crystal  space group  system  functional  remark  isotropic ²⁹Si hyperfine coupling a [MHz]  axial ²⁹Si hyperfine coupling b (A∥ = a + 2b) [MHz]
beta-trisilicon tetranitride  P6$_{3}$/m, #176  P–C complex (P$_{\mathrm{Si}}$–C$_{\mathrm{Si}}$), charge 0, spin 1/2, about C1 symmetry, nucleus: Si with 4 N at 1.75 to 1.78 Å, 2.99 Å from the atom with the most spin  PBEsol on HSE06 geometries  the isotropic part lacks core polarization  -78.1  -4.08
diamond cubic elemental silicon  -  Zn–As complex (Zn$_{\mathrm{Si}}$–As$_{\mathrm{Si}}$), charge 0, spin 1/2, about Cs symmetry, nucleus: Si with 4 Si at 2.35 to 2.36 Å, 3.81 Å from the atom with the most spin, mean of 2 alike, the higher in isotropic coupling's size of 2 such  PBEsol on HSE06 geometries  the isotropic part lacks core polarization  -5.31  -2.38
4H-carborundum  -  Cr on the Si site (Cr$_{\mathrm{Si}}$), 4H polytype, charge -1, spin 3/2, on the quasi-cubic site of Si, about Cs symmetry, nucleus: Si with 4 C at 1.85 to 1.89 Å, 3.08 Å from the atom with the most spin, mean of 4 alike  HSE06  the isotropic part lacks core polarization  -15.3  -0.77
α-quartz SiO2  P3221  Se on O's site, charge -1, spin 1/2, about C1 symmetry, nucleus: Si with 3 O at 1.67 to 1.69 Å and 1 Se at 2.43 Å, with the most spin  DD-PBE0 on HSE06 geometries  this charge is never the stable one; the isotropic part lacks core polarization  -1091  -40.7
zinc-blende Si$_{0.5}$Ge$_{0.5}$  -  vacancy–P complex (V$_{\mathrm{Si}}$–P$_{\mathrm{Ge}}$), an ordered alloy, charge -2, spin 1/2, about Cs symmetry, nucleus: Si with 4 Ge at 2.40 to 2.44 Å, 4.44 Å from the atom with the most spin, mean of 2 alike  PBEsol on HSE06 geometries  rough, as it's sensitive to the k-mesh; the isotropic part lacks core polarization  -7.74  -1.79
disilicon dinitride oxide (Si$_{2}$N$_{2}$O)  Cmc2$_{1}$, #36  N vacancy (V$_{\mathrm{N}}$), charge -2, spin 1/2, about C1 symmetry, nucleus: Si with 1 O at 1.68 Å, 2 N at 1.78 to 1.82 Å and 1 Si at 2.36 Å, 2.36 Å from the atom with the most spin  DD-PBE0 on HSE06 geometries  the isotropic part lacks core polarization  -30.5  -9.27